Computed values

crystal, space group, system, theory, remark, result, measured
NaCl-type BaO, -, -, PBE0, -, average volume per atom 21.1 Å3/atom, -
Ti2W3N5, Amm2, -, r²SCAN, -, bulk modulus 364 GPa, -
(10-12) CLa5Sn3 surface, P63/mcm, -, r²SCAN, -, surface energy σ 0.78 J m⁻², -
(102) CoGa5Tm surface, P4/mmm, without spin polarization, r²SCAN, -, work function φ 4.26 eV, -
Cl36CuPu6Rb5, P3, -, r²SCAN+U, the magnetic order is undecided, total magnetic moment per atom 0.00 Bohr magnetons per atom, -
As2Pd3Se4, Pbca, -, GGA-PBEsol, -, ρ 7.65 g/cm³; E_compound − E_competing phases 14 meV per atom; total density of states (TDOS) at E_F 0.48 per eV per atom, -
BaBiO3, R-3, -, r²SCAN, -, shear modulus 16 GPa; elastic modulus (E) 43 GPa, -
Mg8NiRh12CuAs12, Pm-3m, -, r²SCAN, -, largest atomic magnetic moment 0.74 μ_B; spontaneous magnetization 0.00 T; magnitude of the spin polarization at the Fermi level 0.00 %; energy gain of the FM state over the most stable alternative spin configuration -27 meV per magnetic atom, -
STl2, P63/mmc, -, r²SCAN+rVV10, -, bulk modulus 22 GPa, -
AgCl4NaPd, Pcca, -, r²SCAN+rVV10, -, ρ 3.89 g/cm³; E_compound − E_competing phases 16 meV per atom; atomisation energy per atom 3.09 eV/atom, -
(110) AgCsTe surface, Cmcm, -, r²SCAN+rVV10, perhaps lowered by a distortion, surface energy σ 0.22 J m⁻², -
CoCuS4Zn2, I-42m, -, r²SCAN, -, largest atomic magnetic moment 2.10 μ_B; spontaneous magnetization 0.16 T; magnitude of the spin polarization at the Fermi level 74 %; energy gain of the FM state over the most stable alternative spin configuration 13 meV per magnetic atom, -
Na4Se5Zn3, Pnma, As-for-Se substitution (As_Se), "the study of a defect (r²SCAN, along one configuration coordinate)", -, Huang-Rhys factor of the defect 25.5, -
CrInNbO7, P-3, "scheme: MBD-FI, parts: layers", "HSE06+TS (on r²SCAN+rVV10's structures, with its gain from restacking)", -, HSE06 exfoliation energy E_exf with TS dispersion correction 26.5 meV/Å^2, -
Cu2PaSi2, I4/mmm, H interstitial (H_i), r²SCAN, -, H binding energy (one added atom) -0.57 eV; volume occupied by a single inserted H atom 3.0 Å3, -
BaP6Pt4, R-3, -, r²SCAN, -, ρ 9.33 g/cm³; E_compound − E_competing phases 39 meV per atom; atomisation energy per atom 4.97 eV/atom, -
Hg8Mg2S9Se, P-4m2, -, r²SCAN+rVV10, -, heat of formation -0.49 eV/atom, -
thorium brannerite (O6ThTi2), -, -, HSE, -, heat of formation -3.49 eV/atom, "formation enthalpy = -3095 kJ/mol (monoclinic (thorutite), 298 K)"
(010) IrNi2O8Pd surface, Cmm2, -, r²SCAN, -, work function φ 6.97 eV, -
Ca4GeSe5, P21/m, -, r²SCAN, -, ρ 4.06 g/cm³; E_compound − E_competing phases 30 meV per atom; atomisation energy per atom 4.37 eV/atom, -
B8Ba23O24P8Pb, P3m1, -, r²SCAN, -, ρ 4.74 g/cm³; E_compound − E_competing phases 28 meV per atom; atomisation energy per atom 5.49 eV/atom, -
RePt6Ge, Fm-3m, (331) surface, r²SCAN, -, surface energy σ 1.57 J m⁻², -
Ca3MgTe4, Pm-3m, -, HSE06 with spin-orbit coupling, -, theoretical bandgap 0.65 eV, -
(100) BiNbO5 surface, P-1, -, r²SCAN, -, ionization energy 7.90 eV, -
Hf2ILuO5, P21/c, -, r²SCAN, -, bulk modulus 57 GPa, -
Ca15O48Sn16Te, P1, -, B3LYP, -, heat of formation -2.27 eV/atom, -
NY, P63/mmc, neutral vacant N site (Va_N), r²SCAN, -, net magnetic moment of the vacancy supercell relative to the pristine supercell 0.00 μ_B, -
Ba4Bi3KSr3Te3, P21/m, -, r²SCAN+rVV10, -, bulk modulus 27 GPa, -
Li3Sb(OH)6Cl2, C2, (100) surface, r²SCAN+rVV10, -, surface energy σ 0.30 J m⁻², -
GaMg2N4P, Pmn21, -, r²SCAN, -, total magnetic moment per atom 0.00 Bohr magnetons per atom, -
ordered In0.75Al0.25P, P-43m, -, r²SCAN+rVV10, -, ρ 4.27 g/cm³; E_compound − E_competing phases 9 meV per atom; atomisation energy per atom 3.67 eV/atom, -
Ba14CsGdNi16O32, Pm, -, r²SCAN+U, -, bulk modulus 68 GPa, -